Computed values

formula & case & theory & computed widest DOS gap near the Fermi level EF [eV] & computed energy gap between occupied and unoccupied states [eV] \\
\hline
In2SeS & free-standing 2D crystal & PBE & 1.503 & 1.503 \\
2H-copper indium oxide & - & PBE & 0.232 & 0.232 \\